DFT results

Q: What does RPBE+D4 give for H diffusion along the coincidence interface of Mo(110) with two sheets of graphene (lattice-matched at 16:22 surface cells with a 6.2° twist, mismatch strain of -0.1% and -2.6% taken up by graphene) (remark: the same calculation in r2SCAN missed its lab check; an idealized interface; its electronic state is unsure; its dispersion energy is unsure)?
A: The relative stability of substitutional H (energy above the lowest-energy H state there) is 1.61 eV and the energy of interstitial H above the most favourable H configuration there is 0.00 eV.

Q: What does r2SCAN give for grain boundary diffusion of H along the Σ3(112)[1-10] symmetric tilt boundary of fcc Al (remark: this method missed its lab check)?
A: The relative stability of substitutional H (energy above the lowest-energy H state there) is 0.43 eV and the energy of interstitial H above the most favourable H configuration there is 0.00 eV.